Simulation summary

Calculations on neutral Hf on the As site (next to 2 Hf, 4 Pd and 2 Ti) in Hf2TiPd4As4 (space group P1) (33-atom cell) with r2SCAN yield a mean outward relaxation of the nearest neighbours around the defect of -0.122 Å and a maximum change in position of a host atom of 0.208 Å.

Calculations on the (100) surface of Sb4SeTe5 (space group Imm2) (8.7 Å film) with WC (remark: doubtful: it includes the strain energy of another functional's geometry) yield a γ_surf of 0.33 J/m².